First-principles data

| crystal | system | method | remark | binding energy (positive if bound) relative to interstitial H 4.9 Å into the amorphous InGa3Zn2O8 (Fermi level at the VBM of amorphous InGa3Zn2O8) [eV] |
|---|---|---|---|---|
| N substituting for O, with H added, near the a-HfO2/a-InGa3Zn2O8 interface | 6.4 Å into the amorphous InGa3Zn2O8 from interface 1 | r²SCAN | one site in one model; includes a wider rearrangement of the stack; its depth differs with its charge; not checked against measurements | -0.42 |